Calculated properties

| compound | symmetry | system | method | remark | surface energy [J/m2] |
|---|---|---|---|---|---|
| (101) AuGaSe2 surface | P42/m, tetragonal | 8.8 Å thin film | r²SCAN+SOC | doubtful: it includes the strain energy of another functional's geometry | 0.26 |
| (100) BaIn2Ga2 surface | I4/mmm, tetragonal | 9.5 Å thin film | MS-B86bl | doubtful: it includes the strain energy of another functional's geometry | 0.57 |
| (010) Tl5BiSe4 surface | C2/m, monoclinic | 8.6 Å thin film | DFT-PBEsol | - | 0.31 |
| (10-10) Ni2CuIn2 surface | P-3m1, trigonal | 3.6 Å thin film | DFT (LDA) | doubtful: it includes the strain energy of another functional's geometry | 1.71 |
| (110) CaAgGa4 surface | C2/m, monoclinic | 15.3 Å thin film | DFT-r2SCAN | - | 0.76 |
| KBiTe2 | R-3m | (11-20) surface, 6.8 Å film | DFT-r2SCAN | - | 0.44 |
| (11-20) Y2NiAs2 surface | P63/mmc, hexagonal | 8.1 Å thin film | DFT-HSE06 | doubtful: it includes the strain energy of another functional's geometry | 1.38 |
| (100) CoNbGe2 surface | P4/nmm, tetragonal | 5.5 Å thin film | DFT-HSE06 | doubtful: it includes the strain energy of another functional's geometry | 2.16 |
| CaSbF6 | R-3 | (10-10) surface, 8.7 Å film | DFT-HSE06 | doubtful: it includes the strain energy of another functional's geometry | -0.05 |
| In8Sn | I4/mmm | (001) surface, 10.0 Å film | DFT-r2SCAN | - | 0.32 |
| (10-10) Y3MnAl3Si2 surface | P-62m, hexagonal | 17.7 Å thin film | PET-OMat-S (machine-learned potential) | not the ground state | 1.28 |
| W4C3 | R-3m | (11-20) surface, 7.5 Å film | DFT-HSE06 | doubtful: it includes the strain energy of another functional's geometry | 2.58 |
| (010) Pd2NiTe2 surface | Ibam, orthorhombic | 16.9 Å thin film | r²SCAN+rVV10 | - | 0.43 |
| TiMoC | R3m | (11-20) surface, 4.5 Å film | MS-PBEl | doubtful: it includes the strain energy of another functional's geometry | 3.11 |
| Sc2Si3 | Fdd2 | (100) surface, 6.7 Å film | SevenNet-0 (machine-learned potential) | - | 1.06 |
| (010) Ba2GeO2S2 surface | P21/m, monoclinic | 12.2 Å thin film | DFT-HSE06 | - | 0.42 |
| (110) IrRhNi2Al4 surface | P4/mmm, tetragonal | 10.4 Å thin film | DFT-HSE06 | doubtful: it includes the strain energy of another functional's geometry | 1.84 |
| (100) Cs2MgBr4 surface | I4/mmm, tetragonal | 10.7 Å thin film | r²SCAN+SOC | doubtful: it includes the strain energy of another functional's geometry | 0.17 |
| Ni4Au2Si7 | C2/m | (001) surface, 22.4 Å film | DFT (LDA) | doubtful: it includes the strain energy of another functional's geometry | 2.30 |
| (100) CaPd2InGa surface | P4/nmm, tetragonal | 6.5 Å thin film | DFT-HSE06 | doubtful: it includes the strain energy of another functional's geometry | 0.90 |
| (100) Sc5Al3 surface | I4/mmm, tetragonal | 8.7 Å thin film | r²SCAN+rVV10 | - | 1.45 |
| (110) LaYAg2 surface | Fm-3m, cubic | 7.8 Å thin film | PET-MAD-S 1.6 (machine-learned potential) | - | 0.91 |
| (0001) Cu2HfP2 surface | P-3m1, trigonal | 12.1 Å thin film | DFT-HSE06 | doubtful: it includes the strain energy of another functional's geometry | 0.62 |
| (100) Ti2NiAl surface | I4/mmm, tetragonal | 8.2 Å thin film | HSEsol | doubtful: it includes the strain energy of another functional's geometry | 2.04 |
| (110) RhPt4 surface | I4/m, tetragonal | 13.1 Å thin film | SevenNet-l3i5 (machine-learned potential) | - | 1.40 |
| (101) Ba2LaRh surface | P4/nmm, tetragonal | 12.0 Å thin film | r²SCAN+SOC | doubtful: it includes the strain energy of another functional's geometry | 0.56 |
| (100) NaAg2AsO4 surface | I-42m, tetragonal | 12.3 Å thin film | MACE-MPA-0 (machine-learned potential) | - | 0.64 |
| (110) ScTiO surface | P4/nmm, tetragonal | 4.4 Å thin film | DFT-HSE06 | doubtful: it includes the strain energy of another functional's geometry | 1.32 |
| La2Y2Ge2O | I4/mmm | (100) surface, 11.3 Å film | DFT-HSE06 | doubtful: it includes the strain energy of another functional's geometry | 1.07 |
| (100) HfNi2Si2 surface | P4/nmm, tetragonal | 7.4 Å thin film | DFT-HSE06 | doubtful: it includes the strain energy of another functional's geometry | 2.16 |
| (10-10) Au5CuSn6 surface | P-31m, trigonal | 19.3 Å thin film | DFT (LDA) | - | 1.04 |
| (110) Ga3PAs2 surface | Cmc21, orthorhombic | 11.6 Å thin film | DFT-r2SCAN | - | 0.68 |